WPaRb2O6 (#225) | r2SCAN | EFG V_zz (Rb) 0.00 ×10²¹ V/m² | EFG V_zz (Pa) 0.00 ×10²¹ V/m² | EFG V_zz (W) 0.00 ×10²¹ V/m² | EFG V_zz (O) 2.22 ×10²¹ V/m² | EFG asymmetry (O) 0.00 | O NQCC (absolute value) 1.37 MHz
FeRb3S3 (#64) | r2SCAN+rVV10 | computed band gap E_g 1.61 eV